Simulation summary

Task: estimate the r2SCAN result for O7SSi2Zr2 (space group Cm, #8).
Answer: unit cell dimension a 9.303 Å, b-axis lattice constant 6.608 Å, c lattice constant 6.097 Å, ρ 4.285 g/cm3, mean nearest-neighbour (NN) spacing 1.747 Å and average distance from Zr to its 7 nearest neighbors 2.238 Å

Q: What does PBE give for the (11-20) surface plane of AsGa2N (space group P3m1, #156) (slab thickness = 7.3 Å)?
A: The IP is 4.98 eV.